DFT results

crystal, symmetry, system, functional, remark, result
O10 Sb1 V3, #7, -, "r2SCAN+rVV10 with the gap of HSE06, with independent particles", -, extinction coefficient κ of the film at a wavelength of 248 nm 1.20; film n at 248 nm 2.68
Mg2 O4 Pd1, #65, (2 0 1) surface, r2SCAN+rVV10, -, IP 5.8 eV
B2 Ba3 Nb3 O12, #189, -, DFT (r2SCAN), the magnetic order is undecided, net spin moment 0.1 μB per atom
Cd4 Se3 Te1, #25, (1 2 2) surface, r2SCAN+rVV10, -, surface energy γ 0.4 J/m²
HgSiO3, P63/m, -, r2SCAN0, -, "theoretical smallest direct band-gap energy Eg,dir 5.57 eV; density 5.03 g cm⁻³; E_hull (compound itself excluded from the hull) 123 meV per atom"
C3 Mo2 Nb2, #12, -, anisotropic Eliashberg theory in PBEsol, -, anisotropic Eliashberg Tc 6.1 K
Hg5 Na1 Pd3, #129, (0 0 1) surface, DFT (r2SCAN), -, E_vac − EF 3.0 eV
Sc2Mg12N3, R-3m, -, DFT (PBEsol), -, K0 56 GPa
elpasolite Cs2NaErF6, -, -, DFT (r2SCAN), -, formation energy per atom -3.6 eV atom⁻¹
Lu4Al2O9, P21/c, -, DFT (r2SCAN), -, net spin moment 0.0 μB per atom
Cr2 O6 V1 Zr1, #163, -, DFT (r2SCAN), -, largest atomic magnetic moment 2.37 μ_B; saturation magnetic polarisation Js 0.00 T; energy by which FM order is favored over the best competing order -175 meV per magnetic atom
MgTe5, C2, -, r2SCAN+rVV10, -, cell volume per atom 32 Å^3/atom
Be4 Ge4 Hf3 Lu1, #187, -, DFT (PBEsol), -, shear modulus G 109 GPa; Young's modulus of elasticity 257 GPa
Cs7 Li4 O16 Ta4 Tl1, #1, -, r2SCANh, -, density 5.51 g cm⁻³; E_hull (compound itself excluded from the hull) 25 meV per atom
In1 K1 Sb4, #5, -, r2SCAN+rVV10, -, cell volume per atom 36 Å^3/atom
N2 Sc1 Ti1, #166, -, r2SCAN+rVV10, -, formation energy per atom -2.1 eV atom⁻¹
SrO2, C2/c, gap: G0W0, G0W0@r2SCAN, -, theoretical minimum direct G0W0 band gap without excitonic effects 6.70 eV
Li1 Sb3 Te2, #164, -, r2SCAN+rVV10, -, cell volume per atom 28 Å^3/atom
Li1 Po4 Te3, #221, -, "r2SCAN+rVV10, harmonic", -, "softest optical mode frequency at the Γ point (r2SCAN, negative for an unstable mode) 34 1/cm; highest zone-centre mode frequency from r²SCAN, neglecting LO–TO splitting 125 1/cm; minimum r2SCAN phonon frequency at cell-doubling zone-boundary points (negative if imaginary) 22 1/cm; r2SCAN imaginary soft-mode frequency (most negative value, 0 if none) -76 1/cm; r²SCAN maximum phonon frequency ω_max 164 1/cm"
Gd1 Li1 O6 Ti2, #36, -, "a learned potential, harmonic, on a structure that the potential relaxed and DFT didn't", -, "frequency of the softest zone-centre optic mode with a machine-learning interatomic potential (negative when imaginary) 77 1/cm; MLIP highest zone-center phonon frequency without the non-analytical correction 852 1/cm; lowest phonon frequency at cell-doubling wavevectors from a machine-learning potential (negative if imaginary) 9 1/cm; imaginary soft-mode frequency from an ML potential (most negative value, 0 if none) 0 1/cm; highest phonon frequency from a machine-learned interatomic potential 889 1/cm; mean phonon frequency ⟨ω⟩ (MLIP) 368 1/cm"
Al1 Cu1 Te4 Zn2, #82, -, DFT (r2SCAN), -, "theoretical smallest direct band-gap energy Eg,dir 1.53 eV"
S1 Sb4 Se5, #11, (1 0 -1) surface, r2SCAN+rVV10, -, surface energy γ 0.3 J/m²
Be2 Ge1 O4, #62, temperature: 300, "Boltzmann equation in PET-MAD, on a structure that the potential relaxed and DFT didn't", -, "average κL at 300 K (MLIP, BTE) 46.41 W/m·K; lattice contribution to the thermal conductivity at 300 K, maximum over all directions (Boltzmann transport, machine-learnt potential) 56.90 W/m·K; phonon thermal conductivity κph in the direction where it is lowest, from the Boltzmann equation with an ML potential at 300 K 38.36 W/m·K; ratio of largest to smallest principal lattice thermal conductivity at 300 K from the phonon Boltzmann equation with a machine-learnt potential 1.48; mean phonon thermal conductivity κph at 300 K for isotopically pure material (Boltzmann transport, machine-learned force field) 50.07 W/m·K; mean relative phonon linewidth at 300 K (BTE, machine-learning potential) 0.43 %"
Ba8 O24 Pb2 Sb3 Sn3, #221, -, DFT (r2SCAN), -, density 7.24 g cm⁻³; E_hull (compound itself excluded from the hull) 19 meV per atom; atomisation energy per atom 4.97 eV atom⁻¹; D(EF) 0.10 per eV per atom